DFT results

| Compound | Space group | Case | Functional | Result |
|---|---|---|---|---|
| AlGa2In3As6 | C222 | - | PBEsol | lattice parameter along the a axis 5.864 Å; b-axis length 17.57 Å; c 5.896 Å; density 5.249 g/cm^3; mean nearest-neighbour distance 2.510 Å |
| ordered W0.5Mo0.5Te2 | Pm | +3% biaxial strain parallel to (001) | PBE+D3(BJ) | volume per atom 25.1 Å³ per atom |